crystal & case & method & remark & overall free-energy barrier ΔG‡ (25 °C, largest climb from the reactants or any earlier minimum) [kJ/mol] \\
\hline
the aqueous cleavage of the Si-Cl bond of SiCl2(OH)-Cl by OH⁻ & 3 further explicit waters, etchant at 1 mol/L, an alternative to the lowest path found, direct path with no adduct & PBE0-D3(BJ)/SMD//B3LYP-D4 & this method missed its lab check & 70.6 \\